Simulation summary

When hexagonal gadolinium oxide [#164] (+5.4% shear strain between [11-20] and [1-100]) is calculated with DFT-HSE06, the net magnetic moment μ is 2.8 μB/atom.

When tetragonal carbon dioxide (CO2) [#136] is calculated with HSE06+D3, the calculated E_gap is 8.3 eV.

We ran LAK on cubic Li9NTe3 [#221] and found that its calculated minimum direct band gap is 2.710 eV.

We ran rVV10 on triclinic As2TeSeBr2 [#1] and found that its energy relative to the Pm ordering with 46% unlike pairs is 77.95 meV/atom.

When orthorhombic Pd3Cu3Sn2 [#47] is calculated with WC, the electronic DOS in a window of about ±0.2 eV centered on the Fermi energy is 0.408 states/eV per atom.

When orthorhombic TaNi2B4 [#71] (at 3 GPa) is calculated with HSE03, the electronic DOS in a window of about ±0.2 eV centered on the Fermi energy is 0.278 states/eV per atom.

When CoPd2 [C2/m] (spins alternating (010) planes) is calculated with HSE12s, the calculated E_gap is 0.0 eV.

When triclinic CrGe2F6 [#2] is calculated with LDA+U, the largest on-site spin moment is 3.721 Bohr magnetons.